Calculated properties

According to SevenNet-l3i5 (machine-learned potential), a neutral tin vacancy defect in SrMnSn (space group P4/nmm, #129) (24-atom supercell, referenced to the pure elements) has a formation energy of 2.37 eV.

According to r2SCAN meta-GGA, the (110) facet of AgZnTe2 (space group I-42d, #122) (6.6 Å slab) has a surface energy of 0.36 J/m2.

According to r2SCAN meta-GGA, SrCuBi (space group P4/nmm, #129) has a density of states within about 0.4 eV of the Fermi level of 0.124 states/eV per atom.

At the AM05 level, molybdenum replacing manganese in MnAu4Ag (space group P4/mmm, #123) (1 out of 4) (remark: not the ground state) shows a density of states within about 0.4 eV of the Fermi level of 0.505 states/eV per atom, a spin polarisation near the Fermi level of -6.67 %, a net spin moment of the cell of 13.82 μB and a largest spin moment on one atom of 4.046 μB.

At the r2SCAN meta-GGA level, HfTiW2As4 (space group Cm, #8) shows a mean distance from Ti to its 8 nearest neighbours of 2.737 Å and a mean distance from Hf to its 8 nearest neighbours of 2.771 Å.

According to r2SCAN meta-GGA, Ga2AlAsSb2 (space group Pm, #6) has a lattice constant a of 7.345 Å, a lattice constant b of 4.238 Å and a lattice constant c of 10.36 Å.

At the HSE06 hybrid DFT level, SrCa2Au (space group Pnma, #62) shows a density of states within about 0.4 eV of the Fermi level of 0.720 states/eV per atom.

According to HSE06 hybrid DFT, the (100) facet of Fe8Pt (space group I4/mmm, #139) (4.3 Å slab) has a work function of 3.69 eV.

According to r2SCAN meta-GGA, the (100) facet of Ag2B2SSe3 (space group C2, #5) (4.5 Å slab) has an ionization potential of 5.65 eV.

At the DFT (PBEsol) level, Cs2AuCdO (space group P21/m) shows an elastic Debye temperature of 86.39 K.

At the SevenNet-0 (machine-learned potential) level, Co4P4TeSe3 (space group Pc, #7) shows a shear modulus (Hill average) of 38.88 GPa, a Young's modulus (Hill average) of 104.9 GPa, a highest zone-centre vibration of the computed cell of 347.8 cm⁻¹, an energy of mixing from CoPSe and CoPTe in the Pbca structure of 6.592 meV/atom, a Poisson's ratio (Hill average) of 0.349 and a longitudinal speed of sound in a polycrystal of 5.056 km/s.

According to DFT (PBEsol), MgLaCdIn (space group F-43m, #216) has a volume of 25.2 Å³/atom.

According to PET-OMat-S (machine-learned potential), a neutral native yttrium interstitial in Y4AuAg3 (space group P4/mmm, #123) (32-atom supercell, referenced to the pure elements) has a formation energy of 3.29 eV.

According to B1WC, Ba5Se2S2Te (space group Immm, #71) (remark: doubtful: it includes the strain energy of another functional's geometry) has an energy of mixing from Ba5Se4Te and Ba5S4Te in the Immm structure of 9.028 meV/atom.

According to r2SCAN meta-GGA, barium replacing yttrium in Y2C3N6 (space group R-3c, #167) (1 out of 8) has a net spin moment of the cell of 1 μB and a largest spin moment on one atom of 0.060 μB.

At the optB88-vdW level, tin replacing gallium (5-fold site) in LaIrPtGa2 (space group Cmme, #67) (1 out of 12) (remark: doubtful: it includes the strain energy of another functional's geometry) shows a substitution energy of 1.06 eV.

According to optB88-vdW, the (10-10) surface of MgScGa (space group P63/mmc) (16.4 Å film) (remark: doubtful: it includes the strain energy of another functional's geometry) has a surface energy of 1.59 J/m2.

At the MS1 level, HgPbO3 (space group R-3) (remark: doubtful: it includes the strain energy of another functional's geometry) shows a formation energy of -0.57 eV/atom.

According to HSE06 hybrid DFT, Ru substituting for Cr in Cr3Ir (space group Pm-3n) (1 in 24) has a density of states within about 0.4 eV of the Fermi level of 0.756 states/eV per atom.

According to EV93, Pd2Ni (space group P-1, #2) has a magnetic moment of 0.48 μB/atom.

According to HLE16, a thin (100)-oriented layer of Rb2NiSb2 (thickness: approx. 7 Å, indexing: ordered cell, substitution: As for outermost Sb) has an ionization potential of 2.36 eV.

According to optPBE-vdW, AlNbCN (space group P3m1) has a density of states within about 0.4 eV of the Fermi level of 0.170 states/eV per atom.

At the r2SCAN meta-GGA level, the (100) surface of Pt2Pd3Zn2 (space group C2/m) (4.4 Å film) shows a mean distance to the nearest neighbour of 2.625 Å, a distance between the film's outermost nuclei of 3.502 Å and a shortest distance between two atoms of 2.615 Å.

At the rVV10 level, neutral platinum on the tellurium site (site 1 of 2) in Pt4SSe5Te2 (space group P1, #1) (24-atom supercell, referenced to the pure elements) shows a formation energy of 1.13 eV.

According to DFT (PBEsol), the (101) facet of L10 VRh (8.7 Å slab) has a surface energy of 2.62 J/m2.

At the r2SCAN meta-GGA level, Mg3Zn3Se4O2 (space group R32, #155) (remark: doubtful: the cell and its end members may not have kept one structure) shows an energy of mixing from MgZnO2 and MgZnSe2 in the P-6m2 structure of 329.1 meV/atom.

According to DFT (PBEsol), YFeGe2 (space group R-3m, #166) (remark: not the ground state) has a lowest optical phonon at the zone centre (negative if imaginary) of 164.0 cm⁻¹.

At the DFT-LDA level, Ni2B (space group Fm-3m, #225) shows a density of states within about 0.2 eV of the Fermi level of 0.381 states/eV per atom and a mean Fermi velocity of 5.397 10⁵ m/s.

At the DFT (PBEsol) level, the (10-10) facet of Ag5Se (space group P-62m, #189) (13.1 Å slab) shows a work function of 4.98 eV.

According to r2SCAN+D3(BJ)-ATM, gallium replacing cadmium in Pt5CdP (space group P4/mmm, #123) (1 out of 4) has a density of states within about 0.4 eV of the Fermi level of 0.352 states/eV per atom.

According to r2SCAN+D3(BJ), an ultrathin sheet of VSiTe (space group P4/nmm, #129) (1-layer) has a work function of 4.54 eV.

At the r2SCAN meta-GGA level, the (100) surface of ZrPd2Al5 (space group I4/mmm) (10.2 Å film) shows a work function of 4.52 eV.